[r²SCAN] cubic InP [No. 216], complex of magnesium incorporated on the indium sublattice and beryllium incorporated on the indium sublattice, Cs-symmetric defect, net charge 0 (remark: the defect has a further local mode, which wasn't calculated; further local modes may be missing): average Be–P bond length (4 bonds of the defect Be, 64-site supercell, single k-point) = 2.207 Å, average Mg–P bond length (3 bonds of the defect Mg, 64-site supercell, single k-point) = 2.479 Å, net μ_spin = 0 Bohr magnetons